formula	system	method	remark	result
clean NiAl(110) slab	C atom (bonded to O and S, and to 2 Ni of the surface) of intact adsorbed COS, coverage 1.08 × 10¹⁴ cm⁻²	PBEsol ΔSCF on r2SCAN+rVV10 geometries	not checked against measurements; at best metastable, as a reacted form is lower	core-level C 1s binding-energy shift (relative to C bonded to O and S in gaseous COS, after adding the adsorbate-free surface's work function) -4.77 eV
amorphous Al2O3 with 7.2 OH per nm²	reaction O-H* + B2H6 → O-B2H5* + H2, 1.11 nm² cell, gas at 10 Pa	transition-state theory on rev-vdW-DF2//r2SCAN+rVV10	this method missed its lab check on sticking probabilities; a higher saddle may lie on the way; one patch of a glass that a learned potential made; other bonds change too; the slab has a lower form	log10 of the reverse rate constant in s⁻¹ (250 °C) 0.8; log10 of the reaction probability per collision (250 °C) -6.2